DFT results

According to r2SCAN, K1 O5 Te1 V1 (P21/c, monoclinic) has a mean atoms-in-molecules (AIM) charge on K of 0.88 e, a mean atoms-in-molecules (AIM) charge on V of 2.23 e, a mean atoms-in-molecules (AIM) charge on Te of 2.45 e and a mean atoms-in-molecules (AIM) charge on O of -1.11 e. At the r2SCAN level, Al1 In1 Sr1 (Pnma, orthorhombic) shows a mean atoms-in-molecules (AIM) charge on Sr of 1.30 e, a mean atoms-in-molecules (AIM) charge on In of -1.19 e and a mean atoms-in-molecules (AIM) charge on Al of -0.11 e.